Simulation summary

Formula; Symmetry; Method; Remark; ΔE_mix vs. F-43m GaN and F-43m BN [meV per atom]
Ga3BN4; P-43m; HSE; -; 215.9
tetragonal GaBN2; P-4m2; r²SCAN; doubtful: the cell and its end members may not have kept one structure; 349.8